DFT results

Crystal; Symmetry; Case; experimental value; Functional; Theoretical band gap [eV]
Ir (iridium); -; +1.6% [110] uniaxial strain; unstrained Ir (fcc, Fm-3m): band gap 0 eV (a metal, no gap); HSE06; 0.0
AgLi2F3; Immm, orthorhombic; -; -; HSE06; 3.5
ZnBeGe2As4; I-42m, tetragonal; same cell size and shape as BeZnSn2As4; -; HSE06; 0.2
ordered Hf0.5Zr0.25Ti0.25N; P4mm, tetragonal; -; -; HSE06; 0.0